Simulation summary

Al3 Au1 Sc2 in Pmm2, orthorhombic by r2SCAN → density of states within about 0.2 eV of the Fermi level 0.528 states/eV per atom, Drude plasma energy (mean over directions) 4.145 eV, resistivity times mean free path, ρλ (mean over directions) 14.43 10⁻¹⁶ Ω m²
Al1 La5 in Cmmm, orthorhombic by HSE06 → density of states within about 0.2 eV of the Fermi level 1.011 states/eV per atom
Ag1 Al1 Ca1 Zn2 in Imm2, orthorhombic by HSE06 → density of states within about 0.2 eV of the Fermi level 0.425 states/eV per atom
C1 Hf1 N1 V1 in Pmn21, orthorhombic by r2SCAN → density of states within about 0.2 eV of the Fermi level 0.296 states/eV per atom